formula & space group & system & functional & volume [Å³ per atom] \\
\hline
magnesium cadmium oxide (Mg₄CdO₅) & Immm & under 4 GPa & SevenNet-l3i5+D3(BJ) (machine-learned potential) & 10.0 \\